Computed values

At the rev-vdW-DF2//r2SCAN+rVV10 level, the reaction SiH4(g) + H* → SiH3* + H2(g) (exchange with a surface group; the molecule's Si atom gives one of its own H atoms to the leaving group, and takes the surface's) at a surface Si atom at a step's edge on H-covered Si(001)-2×1 with unrebonded SB steps (4.73 nm² cell) (remark: not checked against measurements; a lower path may exist) shows an activation barrier relative to the adsorbed state of 2.21 eV, an apparent activation energy (TS relative to the separated reactants) of 2.02 eV, a reverse barrier height with respect to the products in their adsorbed state of 2.10 eV and an energetic span δE, max(Ej − Ei) with state j after state i, desorption included of 2.21 eV.
At the DFT (r2SCAN) level, antipolar o-ZrO₂ (Pbca) with 12.5% of cation sites occupied by Y and 12.5% by Nb (stress-free, one quasi-random Zr24Y4Nb4O64 cell) (remark: not checked against measurements) shows a shortest axis of the pseudocubic unit cell of 5.058 angstrom, a second-longest pseudocubic lattice parameter of 5.116 angstrom and a longest pseudocubic lattice constant of 5.274 angstrom.
According to RPBE, Al/Al(111), single adatom at a B-type step with alternating Al and Si edge atoms (remark: the same calculation in r2SCAN+rVV10 missed its lab check on barriers; a lower route may have been missed; the added element's arrangement is assumed) has a terrace hopping barrier, upper terrace of 0.101 eV, a migration barrier along the step bottom, by hopping of 0.342 eV, a barrier for adatom descent by rolling over the step edge, from the upper-edge site of 0.016 eV, an Ehrlich–Schwöbel barrier via hopping (saddle-point energy at the step minus that on the terrace) of -0.205 eV, a step-descent barrier by exchange, from the upper step edge of 0.073 eV and an Ehrlich–Schwoebel barrier for exchange (step-descent saddle energy minus terrace saddle energy) of -0.148 eV.
At the r2SCAN + Boltzmann transport with a constant mean free path level, SnTaS₂ in P6₃/mmc (r2SCAN structure) (remark: this method missed its lab check; may not be converged; the bands' parts of the mean Hall coefficient nearly cancel, so unequal scattering could change even its sign; so anisotropic that a polycrystal's value can lie far from the mean) shows a low-field ordinary Hall constant at 295 K for a field applied along the a direction (positive if hole-like) of 4.44 ×10⁻¹⁰ m³/C, a low-field ordinary Hall coeff. (295 K, B ∥ c, n-type negative) of 1.05 ×10⁻¹⁰ m³/C and a directional mean of the ordinary Hall coefficient for ωcτ ≪ 1 at 295 K (RH < 0 for electrons) of 3.31 ×10⁻¹⁰ m³/C.
At the DFT (PBEsol) level, a palladium-on-aluminum substitution (PdAl) in L12 Al₃Sc in Pm3̄m (remark: not checked against measurements) shows a minimum principal component of the elastic dipole tensor (positive = expansive) of -2.7 eV, a P2, elastic dipole tensor eigenvalue with P1 ≤ P2 ≤ P3 (positive for expansion) of 0.0 eV and a largest principal value of the elastic dipole tensor (positive for lattice expansion) of 0.0 eV.
At the RPBE//rev-vdW-DF2 level, the reaction Ru(acac)2(CO)2(g) + SiH4(g) → RuSi(s) + 2 CH3CHO(g) + 2 C2H4(g) + 4 CO(g) + H2(g) (acac: acetylacetonate) (remark: this method missed its lab check, putting depositions too far uphill) shows a reaction energy without zero-point or thermal corrections of 3.46 eV, a ΔG at 200 °C with each gas at 1 bar of -2.24 eV, a ΔG at 300 °C with each gas at 1 bar of -3.33 eV and a ΔG at 400 °C with each gas at 1 bar of -4.41 eV.
At the rev-vdW-DF2 level, Br-for-Se substitution in a freestanding monolayer of InSe (remark: depends on the cell's size; such values missed their lab check) shows a (0/-) thermodynamic transition level above the valence band edge of 1.77 eV, a (0/-) thermodynamic transition level below the conduction band edge of -0.31 eV and a position of the 0/-1 defect transition level relative to E_vac of -4.39 eV.
According to PBEsol ΔSCF on r2SCAN+rVV10 geometries, a surface Hf atom (bonded to 6 O, and to O of the adsorbate; 1.6 Å below the adsorbate-free surface's top heavy atom) beside intact adsorbed acetic acid on amino-functionalized (001) facet of monoclinic-phase HfO₂, carrying 3.8 NH₂ bridges and 3.8 OH bridges per nm² (coverage 0.95 per nm²) (remark: its lab check passed, but had no case like this; the surface is metastable, as it has a lower form; at best metastable, as a reacted form is lower; a bond of the surface opens; less sure for a transition metal in a compound) has a XPS chemical shift of Hf 4f7/2 from the substrate component of 0.16 eV.
At the a mean-field microkinetic model on RPBE//rev-vdW-DF2 (worse than guessing on published processes) level, the three-pulse thermal ALD process for NiSi₂ with NiCl₂ first, SiH₄ second and H₂ third on Si-terminated NiSi₂(111) (doses: 10 Pa for 2 s then 100 Pa for 10 s then 100 Pa for 10 s, with 5 s purges) (remark: this model missed its lab check; growth from the precursor alone may be false; some by-products' volatility is assumed; saturation is unsure, as dense layers rebuild the surface; self-limited growth, off the film's composition; not yet steady) shows a net Ni loading per cycle at T = 400 °C of 0.24 atoms/nm² and a net Si loading per cycle at T = 400 °C of 0.0057 atoms/nm².
According to CCSD(T)//ωB97X-D3(BJ), the gas-phase dissociative ionization e⁻ + TeH(NCO) → Te(NCO) + H⁺ + 2 e⁻ (remark: not checked against measurements) has a thermochemical reaction threshold ΔE(0 K) of 16.19 eV.
At the ωB97M-V/C-PCM//B3LYP-D4 with no outer waters and a literature proton hydration energy level, the aqueous half-reaction [MnCl2(H2O)4]⁺ + e⁻ ⇌ [MnCl2(H2O)4] (remark: the same calculation in ωB97M-V/SMD missed its lab check) shows a standard reduction potential on the SHE scale of 2.00 V.
According to PBEsol ΔSCF on r2SCAN+rVV10 geometries, a C atom (in a molecule with no bond to the surface; bonded to 3 H and N; one of 8 alike) of intact adsorbed Sn(NMe2)4 on amorphous SiO2 with 4.1 Si-CH3 per nm² (coverage 0.69 per nm²) (remark: its lab check passed, but had no case like this; one small patch, and a learned potential made the glass) has a BE(C 1s) relative to E_vac of the surface prior to adsorption (single-line experimental calibration) of 290.34 eV.
According to DFT (r2SCAN), a Ga atom (bonded to 4 O; 3.27 Å from the defect) at an O vacancy holding one H (charge +1; as H on metal; the missing O was bonded to 1 In, 2 Ga and 1 Zn; nearest metals Ga at 1.7 Å, In at 2.5 Å, Ga at 2.6 Å, Zn at 2.7 Å and Ga at 3.4 Å) in low-density amorphous structure of InGaZnO₄ at 5.53 grams per cubic centimetre (remark: not checked against measurements; a learned potential made the glass; without the cell's charged background, about 0.2 eV higher per unit of positive charge; with the core hole its sign may differ) has a Ga 1s XPS binding energy shift (initial-state approximation) referenced to the mean of all Ga sites in the defect-free film of -0.49 eV and an initial-state contribution to the Ga 1s binding energy shift, referenced to the same atom with no defect present of -0.28 eV.
According to r2SCAN+rVV10//rev-vdW-DF2, cyclo[C(CCH₃)CCHCHCH]* → cyclo[C(CCH₂)CCHCHCH]* + H* on Ni/Si-terminated NiSi(111) (remark: not checked against measurements) has a surface reaction energy ΔE, each adsorbate in its own cell of -0.43 eV.
At the HSE06 ΔSCF on r2SCAN geometries level, an In atom (with a share of the trapped electrons; neighbours O at 2.12, 2.14, 2.25 and 2.32 Å; nearest metal Zn at 2.62 Å; 3.66 Å from the defect) at interstitial H (charge -1; as a hydroxyl; nearest metals Zn at 2.4 Å, In at 2.6 Å, Zn at 2.6 Å, In at 2.7 Å and Zn at 2.9 Å) in amorphous oxide with a metal composition of In:Ga:Zn = 5:1:3 (remark: not checked against measurements; a learned potential made the glass; it may ionize in a larger cell; metals trap two of the electrons, and in HSE06 such forms are almost never as stable as charge +1; includes a lasting rearrangement of the glass; without the cell's charged background, about 0.2 eV higher per unit of positive charge) shows an indium 3d core-level binding energy minus its mean value in the film without defects of -0.95 eV.
According to r2SCAN + T-matrix, a substitutional platinum dopant (PtC) in cubic diamond (C) (charge +2) (remark: not checked against measurements) has a resonance frequency for phonon scattering of 4.8 THz.
According to r2SCAN+rVV10, yttrium-doped wurtzite GaN (16.7% of cation sites) ((0001) film at -3% biaxial strain, one quasi-random Ga40Y8N48 cell, uniform polarization reversal through the layered hexagonal structure) has a volume per cation at the transition state of 25.31 Å^3, a c/a at the transition state of 1.808 and a computed band-gap energy (at the transition state) of 1.66 eV.
At the r2SCAN+rVV10//rev-vdW-DF2 level, the reaction Ti(CH3CH(CH3)O)4* → Ti(CH3CH(CH3)O)3(CH3C(CH3)O)* + H* on N/Ti-terminated TiN(100) (remark: the same calculation in rev-vdW-DF2 missed its lab check; the barrier may be too low, as DFT didn't follow the whole path) shows a barrier height from the adsorbed reactant to the transition state of 1.87 eV and an apparent activation energy relative to the gas-phase reactant of -2.73 eV.
At the hybrid DFT (HSE06) level, a sodium-on-tellurium substitution (NaTe) in alpha-TeO₂ (with the pure elements as reservoirs) (remark: not checked against measurements) shows a formation energy with the Fermi level at midgap of -0.67 eV, a favored charge state for the Fermi level at the gap center of -3 e, a formation energy E_f of the defect with charge +1 for a Fermi level at the top of the valence band of 0.35 eV, a formation energy E_f of the defect with charge -1 for a Fermi level at the top of the valence band of 2.77 eV and a formation energy E_f of the defect with charge -3 for a Fermi level at the top of the valence band of 5.63 eV.
According to hybrid DFT (HSE06), a carbon-on-oxygen substitution (CO) in rock-salt MgO (neutral, 2 unpaired electrons) has a C–Mg distance to the 6 nearest Mg neighbors of 2.17 angstrom and a C–Mg stretching force constant for the 6 nearest Mg neighbors of 4.2 eV/Å².
At the optB86b-vdW level, a stack of MoSe2, MoSe2 and WSe2 (bottom to top) in AbA BcB AbA stacking (sites lettered from the bottom, anions in capitals, strained to a common lattice) (remark: not checked against measurements) shows a vdW gap d_vdW between layers 1 and 2 from the bottom (atomic plane to atomic plane) of 3.166 angstrom and a vdW gap d_vdW between layers 2 and 3 from the bottom (atomic plane to atomic plane) of 3.179 angstrom.
According to DFT (PBEsol), yttrium replacing rhodium at the 60-degree (1/2)⟨110⟩ dislocation in Rh in Fm3̄m (Burgers vector 1/2⟨110⟩, line along ⟨110⟩, glide plane (111), one defect per 8.0 Å of line) (remark: the same calculation in r2SCAN missed its lab check in other metals) has a binding energy to the dislocation (positive = attractive) of 1.22 eV.
According to DFT (PBEsol), the Mo-doped (213̄1) twin boundary in hcp Ru (1.07 solute atoms per nm²) (remark: the same calculation in r2SCAN missed its lab check) has an E_seg at the most stable site (reference: most stable site in bulk Ru, negative = bound) of -0.33 eV.
At the RPBE on rescaled r2SCAN geometries level, a free-standing 1.07 nm thick (001) film of Al3Ti in I4/mmm (D022 structure, 5 atomic layers, both faces Al-terminated) shows an electronic density of states at the Fermi energy, N(EF) of 0.485 states/(eV atom).